H/Si(110) at a coverage of one H on every top-layer Si atom, etch step (*Si)(*SiH)2Si(OCH3) + HCl(g) → (*Si)(*SiH)SiCl(OCH3) + *SiH2 (HCl breaking the Si-Si chain bond), computational cell spanning 1.25 nm² in the surface plane / r2SCAN+rVV10 / Si-Cl distance at the transition state (a bond that the reaction forms) 2.77 Å / Si-H distance at the transition state (a bond that the reaction forms) 1.65 Å / scissile Cl–H bond length in the transition structure 1.93 Å / scissile Si–Si bond length in the transition-state geometry 2.79 Å / lower bound on the imaginary frequency of the transition state 375 cm⁻¹
bare Cu(100) facet, reaction SiH2Cl2 → SiH2Cl* + Cl* (dissociative adsorption), cell cross-section 1.01 nm² parallel to the surface / r2SCAN+rVV10 / d(Si–Cl) at the TS (bond cleaved) 2.66 Å / lower bound on the imaginary frequency of the transition state 167 cm⁻¹